[r²SCAN+rVV10] HfO₂ with the monoclinic P21/c crystal structure, clamped to the polar phase's (001) plane at +1% biaxial strain, in its own lowest orientation (remark: not checked against measurements): mean strain-clamped static permittivity, electronic plus ionic = 17.9, clamped static out-of-plane κ for the long axis along the film normal and the 2-fold axis in the film plane = 14.8, average ion-clamped dielectric constant ε∞ = 4.61, smallest eigenvalue of the static εr tensor at zero strain change = 14.5, intermediate principal static dielectric constant at constant strain = 19.3, greatest principal value of the static relative permittivity tensor at zero strain change = 20.0
[HSE] Si-doped t-Hf₀.₅Zr₀.₅O₂ (P42/nmc, 3.12% Si on cation sites), stress-free, one quasi-random Zr16Hf15SiO64 cell (remark: the same calculation in r2SCAN+rVV10 missed its lab check; the tetragonal cell is distorted, and is tetragonal only on average; functionals disagree widely): mean strain-clamped static permittivity, electronic plus ionic = 30.3, smallest eigenvalue of the static εr tensor at zero strain change = 18.6, intermediate principal static dielectric constant at constant strain = 33.4, greatest principal value of the static relative permittivity tensor at zero strain change = 38.8
[DFT-LDA] magnesium-doped ZrO₂, monoclinic P21/c polymorph, 3.12% cation-site substitution, 1.56% of O sites vacant as compensation, clamped to the polar phase's (001) plane at +2% biaxial strain, in its own lowest orientation, one quasi-random Zr31MgO63 cell (remark: not checked against measurements): mean strain-clamped static permittivity, electronic plus ionic = 18.9, static relative permittivity perpendicular to the film, strain fixed, long and twofold axes in-plane = 21.0, average ion-clamped dielectric constant ε∞ = 5.19, smallest eigenvalue of the static εr tensor at zero strain change = 16.2, intermediate principal static dielectric constant at constant strain = 19.3, greatest principal value of the static relative permittivity tensor at zero strain change = 21.1
[GGA-PBEsol] polar orthorhombic (Pca21) Hf0.5Zr0.5O2 with Te on 12.5% of the cation sites, stress-free, one quasi-random Hf14Zr14Te4O64 cell: mean strain-clamped static permittivity, electronic plus ionic = 28.3, long-axis (a) static dielectric constant, strain-clamped = 28.4, low-frequency dielectric constant along [010], clamped cell = 30.3, static k value along the polar c axis at fixed strain = 26.1
[r²SCAN+rVV10 with PBEsol's Born charges and ε∞] rutile TiO₂ with 1 Ti replaced by Ge in a supercell of 8 formula units, (110) film at -2% biaxial strain, space group C2/m, the ideal rutile cell's axes a ≤ b, single domain at 0 K and fixed strain (remark: this method missed its lab check; for one orientation of the dopants; undoped rutile TiO2 comes out much too soft): mean zero-frequency dielectric permittivity ε(0) = 59.4, static out-of-plane permittivity = 73.2, static dielectric tensor component εaa = 58.5, static κ along the b axis = 58.5, static dielectric tensor component εcc = 61.2
[HSE] cobalt-doped ZrO₂, monoclinic P21/c polymorph, 3.12% cation-site substitution, 1.56% of O sites vacant as compensation, stress-free, one quasi-random Zr31CoO63 cell: mean strain-clamped static permittivity, electronic plus ionic = 19.0, smallest eigenvalue of the static εr tensor at zero strain change = 16.2, intermediate principal static dielectric constant at constant strain = 19.8, greatest principal value of the static relative permittivity tensor at zero strain change = 21.1
[r²SCAN] P42/nmc tetragonal ZrO₂, Fe on 12.5% of cation sites, compensating O vacancies on 3.12% of O sites, stress-free, one quasi-random Zr28Fe4O62 cell (remark: the same calculation in r2SCAN+rVV10 missed its lab check; the tetragonal cell is distorted, and is tetragonal only on average): mean strain-clamped static permittivity, electronic plus ionic = 29.9, smallest eigenvalue of the static εr tensor at zero strain change = 25.0, intermediate principal static dielectric constant at constant strain = 30.8, greatest principal value of the static relative permittivity tensor at zero strain change = 33.9
[r²SCAN+rVV10] HfO₂ (polar orthorhombic Pca2₁) doped with Pr on 12.5% of the cation sublattice and charge-balanced by vacancies on 3.12% of O sites, stress-free, one quasi-random Hf28Pr4O62 cell (remark: the polar phase is strongly distorted): mean strain-clamped static permittivity, electronic plus ionic = 24.1, long-axis (a) static dielectric constant, strain-clamped = 20.8, low-frequency dielectric constant along [010], clamped cell = 25.5, static k value along the polar c axis at fixed strain = 26.0
[r²SCAN+rVV10] C-doped t-Hf₀.₅Zr₀.₅O₂ (P42/nmc, 6.25% C on cation sites), stress-free, one quasi-random Hf15Zr15C2O64 cell (remark: this method missed its lab check; the tetragonal cell is distorted, and is tetragonal only on average): mean strain-clamped static permittivity, electronic plus ionic = 28.3, smallest eigenvalue of the static εr tensor at zero strain change = 22.3, intermediate principal static dielectric constant at constant strain = 29.2, greatest principal value of the static relative permittivity tensor at zero strain change = 33.4
[HSE] Sn-doped m-ZrO₂ (P21/c), 18.8 cat% Sn, stress-free, one quasi-random Zr26Sn6O64 cell: mean strain-clamped static permittivity, electronic plus ionic = 19.5, smallest eigenvalue of the static εr tensor at zero strain change = 15.7, intermediate principal static dielectric constant at constant strain = 19.9, greatest principal value of the static relative permittivity tensor at zero strain change = 22.8
[r²SCAN] barium-doped Hf₀.₅Zr₀.₅O₂, monoclinic P21/c polymorph, 6.25% cation-site substitution, 3.12% of O sites vacant as compensation, clamped to the polar phase's (111) plane at -2% biaxial strain, in its own lowest orientation, one quasi-random Hf15Zr15Ba2O62 cell (remark: not checked against measurements): mean strain-clamped static permittivity, electronic plus ionic = 20.5, clamped out-of-plane static permittivity, long axis ≈55° and twofold axis ≈55° from the film normal, normal within its acute angle = 20.4, average ion-clamped dielectric constant ε∞ = 4.65, smallest eigenvalue of the static εr tensor at zero strain change = 16.0, intermediate principal static dielectric constant at constant strain = 21.3, greatest principal value of the static relative permittivity tensor at zero strain change = 24.2
[GGA-PBEsol] Y- and Ta-codoped o-Hf₀.₅Zr₀.₅O₂ (Pca2₁), Y at 3.12% and Ta at 3.12% of the cation sublattice, stress-free, one quasi-random Hf15Zr15YTaO64 cell: mean strain-clamped static permittivity, electronic plus ionic = 24.5, long-axis (a) static dielectric constant, strain-clamped = 21.5, low-frequency dielectric constant along [010], clamped cell = 27.1, static k value along the polar c axis at fixed strain = 24.9